1. KFeS2 in C2/c: r2SCAN+rVV10 calculated smallest direct gap 1.41 eV
2. BaZnPH in P4/nmm: HSE06 calculated smallest direct gap 1.18 eV
3. AgI in F-43m: HSEsol calculated smallest direct gap 2.35 eV, density ρ 5.69 g/cm^3 [experiment: band gap = 2.8 eV (zincblende), density = 5.67 g/cm³ (sphalerite)]
4. hexagonal LiZnSb in P6_3mc: r2SCAN calculated smallest direct gap 0.81 eV
5. Ba3In2P4 in C2/c: r2SCAN+rVV10 calculated smallest direct gap 1.47 eV
6. γ-Na2UF6: HSE06 calculated smallest direct gap 3.63 eV
7. GaPN2 in I-42d: HSE06 calculated smallest direct gap 2.33 eV
8. TaNF in C2/m: r2SCAN calculated smallest direct gap 0.47 eV
9. KCuF6 in R-3: HSE06 calculated smallest direct gap 2.83 eV
10. Ba2Sr5V2O11 in I4/mmm: r2SCAN+U calculated smallest direct gap 0.96 eV
11. RbS in P3_121: HSE06 calculated smallest direct gap 3.11 eV
12. pyrite-type ZnSe2 in Pa-3: HSE06 calculated smallest direct gap 2.00 eV
13. ordered Cs0.2Rb0.8F in P4/m: HSE06 calculated smallest direct gap 8.45 eV
14. Cr2PaWO8 in P2: HSE06 calculated smallest direct gap 1.32 eV
15. Be3P2 in I4_1/acd: HSEsol calculated smallest direct gap 1.35 eV, density ρ 2.28 g/cm^3, formation energy ΔE_cp relative to the most competing phases -88 meV atom⁻¹ [experiment: density = 2.23 g/cm³ (tetragonal)]
16. stannite Cu2HgSnSe4 in I-42m: HSE06 calculated smallest direct gap 0.32 eV [experiment: band gap = 0.17 eV (stannite, 300 K, direct)]